Calculated properties

A substitutional Ni impurity at the Si site in 3C-SiC (space group F-43m) (3C polytype, charge 0, spin 1, about Cs symmetry, nucleus: C with 4 Si at 1.88 to 1.89 Å, 4.76 Å from the atom with the most spin, mean of 2 alike) was studied in PBEsol on HSE06 geometries, where its carbon-13 contact hyperfine coupling equals 6.24 MHz, its ¹³C anisotropic hyperfine parameter b (A∥ = a + 2b) equals 1.21 MHz and its Voronoi atomic spin population ρ equals 0.022 electrons.
Within DD-PBE0 on HSE06 geometries, Fe on C's site in C (space group Fd-3m) (charge -1, spin 1/2, about C3v symmetry, nucleus: C with 4 C at 1.52 to 1.55 Å, 3.84 Å from the atom with the most spin, mean of 3 alike) is found to have a carbon-13 contact hyperfine coupling of 23.2 MHz, a ¹³C anisotropic hyperfine parameter b (A∥ = a + 2b) of 1.85 MHz and a Voronoi atomic spin population ρ of 0.016 electrons.